First-principles data

According to PET-OMat-S (machine-learned potential), YBiO4 [C2/c] (remark: without LO-TO splitting) has a highest zone-center phonon frequency of 593 cm-1.